Calculated properties

formula & space group & case & theory & remark & result \\
\hline
GeAsSe & Pnna & Br$_{\mathrm{Se}}$, with the pure elements as reservoirs & rev-vdW-DF2 with HSE06 band edges & not checked against measurements & formation energy (E$_F$ = E$_g$/2) 0.36 eV; equilibrium charge state for a mid-gap Fermi level 1 e \\
a-SiO$_2$ (4.1 OH/nm²) & - & reaction O-H* + Si(NCO)4 → O-Si(NCO)3* + HNCO, 1.45 nm² cell, gas at 10 Pa & transition-state theory on rev-vdW-DF2//r2SCAN+rVV10 & not checked against measurements; one patch of a glass that a learned potential made; the slab has a lower form & E$_a$,des of the gaseous product at 250 °C (Arrhenius) 0.42 eV; log10 of the rate coefficient for desorption of the gaseous product in s⁻¹ at 250 °C 12.7 \\
amorphous InGaZnO4 (cooled at 270 K/ps) & - & Zn atom (bonded to 4 O; 3.96 Å from the defect) at an O vacancy holding two H (charge +2; as one H on metal and a hydroxyl; the missing O was bonded to 1 In, 1 Ga and 2 Zn; nearest metals Ga at 1.8 Å, In at 2.1 Å, Zn at 2.4 Å, Zn at 2.5 Å and In at 3.5 Å) & HSE06 on r2SCAN geometries & such values missed their lab check; a learned potential made the glass & ⁶⁷Zn NMR quadrupolar coupling parameter C_Q 24.1 MHz \\
fluorinated monoclinic HfO$_2$($\bar{1}$11) surface with 18.3 F atoms per nm² & - & one impact of a neutral 5 eV H atom, incident along the normal, aimed at a point 0.1 Å from the highest Hf atom, on a line that passes 0.54 Å from F 1.8 Å above the top and 0.10 Å from Hf at the top, slab at 0 K, at the moment of the greatest force on the projectile & r2SCAN & not checked against measurements; one trajectory, not a mean & E$_{pot}$ relative to the resting slab plus the isolated projectile 2.81 eV \\
dissociative ionization of gaseous Si$_2$H$_5$Cl to SiH$_2$Cl⁺ + SiH$_3$ + 2e⁻ by electron impact & - & parent molecule: chlorodisilane & r2SCAN-D4//ωB97X-D3(BJ) & not checked against measurements & thermochemical reaction threshold ΔE(0 K) 11.04 eV \\
elementary step Co(CH$_3$N(CH$_2$)CH$_2$CH$_2$N(CH$_3$)CH$_3$)Cl$_2$* ⟶ CoCl$_2$* + CH$_3$N(CH$_2$)CH$_2$CH$_2$N(CH$_3$)CH$_3$* on Co/Si-terminated CoSi(100) & - & - & r2SCAN+rVV10//rev-vdW-DF2 & this method puts whole depositions too far uphill; the slab's lower magnetic state isn't used & reaction energy for separately adsorbed reactants and products -0.35 eV \\
CH$_2$CH(CH$_2$)O(ads) → CH$_2$CHCH$_2$(ads) + O(ads) on the Mo(110) surface & - & - & r2SCAN+rVV10//rev-vdW-DF2 & not checked against measurements & reaction energy for separately adsorbed reactants and products -2.00 eV \\
β-phase Si$_3$N$_4$(0001) covered by 6.0 OH and 6.0 NH per nm² & - & reaction O-H* + HfCp(OMe)3 → O-Hf(C5H5)(OMe)2* + MeOH (HfCp(OMe)3 = (cyclopentadienyl)trimethoxohafnium), 1.50 nm² cell, gas at 10 Pa & transition-state theory on rev-vdW-DF2//r2SCAN+rVV10 & this method missed its lab check on sticking probabilities; the slab has a lower form & log10(r$_{net}$ / s⁻¹) per site at 150 °C, competing reactions neglected 3.6; log10(r$_{net}$ / s⁻¹) per site at 250 °C, competing reactions neglected 2.1; log10(r$_{net}$ / s⁻¹) per site at 350 °C, competing reactions neglected 1.0; log10(r$_{net}$ / s⁻¹) per site at 450 °C, competing reactions neglected 0.2 \\
a-Al$_2$O$_3$ (7.2 OH/nm²) & - & reaction C4H7O2* + H* → C3H8 + CO2* at a full inhibitor layer of butanoic acid (bound by nPrCOOH + OH* → C4H7O2* + H2O; 4.5 per nm²), 1.11 nm² cell & rev-vdW-DF2//r2SCAN+rVV10 & r2SCAN+rVV10 missed its lab check on layers' densities and losses; one patch of a glass that a learned potential made; the slab has a lower form & activation barrier 2.46 eV \\
CH$_3$CHCH* + O* → CH$_3$CHC* + OH* on Co(0001) & - & - & optB88-vdW//rev-vdW-DF2 & not checked against measurements & reaction energy for separately adsorbed reactants and products -0.01 eV \\
wurtzite Al0.75Sc0.25N with As on 2.08% of the anion sites & - & stress-free, one quasi-random Al36Sc12N47As cell & PBEsol & the same calculation in r2SCAN+rVV10 missed its lab check & electronic dielectric constant in the basal plane 5.35; ε$_∞$,∥ 5.71 \\
gaseous MoCl(CO)5 & - & name: pentacarbonylchloromolybdenum & binary-encounter-Bethe (BEB) theory on Hartree-Fock orbitals with an ωB97M-V threshold & not checked against measurements; Hartree-Fock's electronic state may differ from DFT's & maximum of the total ionization cross section σ$_{ion}$(E) for electron collisions 20.1 Å²; E(σ$_{max}$) for electron-impact ionization 88 eV \\